Simulation summary

compound; symmetry; system; functional; remark; result
Ga3PAs2 (010); Cc; 5.9 Å film; PBEsol+D3(BJ); doubtful: it includes the strain energy of another functional's geometry; surface energy per unit area 1.1 J m⁻²
NiAuIn4 (101); P4/mmm; 3.7 Å film; r2SCAN+rVV10; -; near-Fermi-level density of states (DOS, window half-width ≈ 0.2 eV) 0.646 states/eV per atom
Ba3Zn4Ga2; C2/m; neutral Zn vacancy (next to 2 Ga and 1 Zn), 27-atom cell, from the pure elements; r2SCAN+SOC; doubtful: it includes the strain energy of another functional's geometry; defect formation enthalpy ΔH_f 0.8 eV
Hg2ZnSTe2; Cm; Hg_{Te}^{×} defect (site 3 of 4), 36-atom cell, from the pure elements; PET-MAD-S 1.6 (machine-learned potential); -; defect formation enthalpy ΔH_f 1.4 eV
BaPd2Ag4 (100); I4/mmm; 10.5 Å film; DFT (LDA); -; calculated band-gap energy 0.0 eV
Co3PdNi2 (110); P4/mmm; 3.5 Å film; DFT-HSE06; -; spin polarization around the Fermi energy 26.74 %
Pb3Sn2Se4Te (11-20); R3m; 6.5 Å film; DFT-HSE06; -; calculated direct gap E_g,dir 0.976 eV
PtNi3 (11-20); R-3m; 7.8 Å film; DFT-PBEsol; -; "mean nearest-neighbor separation 2.397 Å; film thickness measured between the outermost atomic centers 6.694 Å; shortest interatomic distance 2.327 Å"
SrInGaS4; I222; -; DFT-PBEsol; -; "absorption edge at α = 10 μm⁻¹ 3.097 eV; R(589 nm) 22.04 %; refractive index at 589 nm 2.770; 589 nm extinction coefficient 0.000; refractive index at 193 nm 2.123; 193 nm extinction coefficient 2.190"
hafnium germanate (HfGeO4); Cmmm; Hf_{Ge}^{×} defect, 24-atom cell, from the pure elements; DFT-PBEsol; -; defect formation enthalpy ΔH_f -5.4 eV
Fe4As4SbP3; Cm; -; MS0; -; energy of mixing ΔE_mix (reference states: FeAsP and FeAsSb, both in space group P2/m) -2.863 meV per atom
Mn3Ge2 (10-11); R-3m; 4.2 Å film; DFT-r2SCAN; -; calculated band-gap energy 0.0 eV
CaTa2O6; C2/m; -; mBEEF; doubtful: it includes the strain energy of another functional's geometry; E_f -3.2 eV per atom
NiAu5In4; C2/m; -; MACE-MPA-0 (machine-learned potential); -; bulk modulus 75 GPa
Hf4NbC5; I4/m; -; PET-OMat-S (machine-learned potential); -; average volume per atom 12 Å³/atom
Fe2Pd5Au; Pbam; -; DFT-r2SCAN; -; "lattice parameter a 5.482 Å; unit cell dimension b 10.96 Å; length of lattice vector c 3.925 Å"
YbPb3; -; (111)-oriented film, about 8 Å thick, with Pd for the outermost Pb; DFT-PBEsol; doubtful: the average over energy may be far from the value at the Fermi level itself, and can even change the other way; near-Fermi-level density of states (DOS, window half-width ≈ 0.2 eV) 3.729 states/eV per atom
Pd3Bi2S2; C2/m; Mn_{Pd} defect (site 2 of 3), 1 in 12; HSE12s; -; "near-Fermi-level density of states (DOS, window half-width ≈ 0.4 eV) 0.268 states/eV per atom; spin polarization around the Fermi energy -5.16 %; total spin moment per cell 4.071 Bohr magnetons; maximum local spin moment 4.220 Bohr magnetons"
Ca3SnSe4; P4/mmm; (110) surface, 5.9 Å film; DFT-r2SCAN; -; IP 4.4 eV
Cd2ZnSe3 (11-20); P3m1; 4.2 Å film; DFT-r2SCAN; -; IP 6.0 eV
Zr4AsN2S; P-6m2; neutral Zr vacancy (site 1 of 2), 32-atom cell; DFT-r2SCAN; -; "average outward movement of the atoms coordinating the defect site 0.084 Å; max. displacement of host atoms 0.108 Å"
hexagonal Mn3Ge; -; Ir_{Ge} defect, 1 in 6; r2SCAN+rVV10; -; energy of substitution 0.1 eV
Zr2N2O; I4/mmm; -; r2SCAN+D3(BJ)-ATM; doubtful; electron effective mass 0.37 m_e
W6Nb5MoPt4; I-42m; -; DFT-PBEsol; doubtful; energy of mixing ΔE_mix (reference states: W3Mo3Pt2 and W3Nb3Pt2, both in space group P-4m2) 3.255 meV per atom
PtNiAl2 (110); Fm-3m; 10.5 Å film; MACE-MPA-0 (machine-learned potential); -; surface energy per unit area 1.1 J m⁻²
Sr2IrO3; -; (100) film, about 7 Å thick (on the ordered crystal's own axes), with Cu for the outermost Ir; optB88-vdW; -; near-Fermi-level density of states (DOS, window half-width ≈ 0.2 eV) 0.262 states/eV per atom
Ba2Au2SnAs; P-6m2; Zn_{As} defect, 1 in 4; r2SCAN+SOC; doubtful: it includes the strain energy of another functional's geometry; energy of substitution 1.4 eV
La2Ni4AuSb3; P-4m2; V_{La}^{×} defect, 30-atom cell; DFT-r2SCAN; -; near-Fermi-level density of states (DOS, window half-width ≈ 0.4 eV) 0.607 states/eV per atom
CaHBr2; P-1; -; DFT-HSE06; -; "lattice parameter a 4.288 Å; unit cell dimension b 7.430 Å; length of lattice vector c 10.06 Å"
MgCu2Zn4 (0001); R-3m; 6.2 Å film; DFT-r2SCAN; doubtful; near-Fermi-level density of states (DOS, window half-width ≈ 0.2 eV) 0.376 states/eV per atom
Ti2GeO6; P42/mnm; (001) surface, 17.6 Å film; r2SCAN+D3(BJ)-ATM; -; calculated direct gap E_g,dir 1.789 eV
V12Al3Sn; Pmmm; -; BEEF-vdW; -; near-Fermi-level density of states (DOS, window half-width ≈ 0.4 eV) 1.345 states/eV per atom